Computed values

diffusion of the pair of substitutional S and a vacancy on Si sites along the Σ3 (112)[1-10] symmetric tilt grain boundary in fluorite CoSi2; RPBE (remark: not checked against measurements); segregation energy from the same defect in bulk CoSi2 (negative if bound): -0.86 eV